Simulation summary

[B2GP-PLYP-D3(BJ)//ωB97X-D3(BJ)] the gas-phase ion-pair formation e⁻ + BCl3(py) → BCl3⁻ + pyridine⁺ + e⁻, py: pyridine (remark: not checked against measurements): 0 K thermochemical limit for the reaction = 9.81 eV